wurtzite AlN, complex of Zn on the Al site and O on the N site (Zn_Al–O_N), charge +1, spin 1/2, about Cs symmetry, nucleus: Al with 4 N at 1.87 to 1.91 Å, 1.91 Å from the atom with the most spin, mean of 2 alike | HSE (remark: the isotropic part lacks core polarization) | isotropic ²⁷Al hyperfine coupling a -22.0 MHz | axial ²⁷Al hyperfine coupling b (A∥ = a + 2b) 0.83 MHz